[MACE-MPA-0 (machine-learned potential)] Au1 Ba2 Sr1 (Amm2, orthorhombic): energy of formation = -0.35 eV per atom
[PBEsol] CdO (Fm-3m), +2.4% biaxial strain in the (001) plane, other dimensions held: density of states within about 0.2 eV of the Fermi level = 0.233 states/eV per atom, mean Fermi velocity = 2.232 10⁵ m/s, energy relative to the unstrained cell = 13.32 meV/atom, mean in-plane stress, positive in tension = 6.590 GPa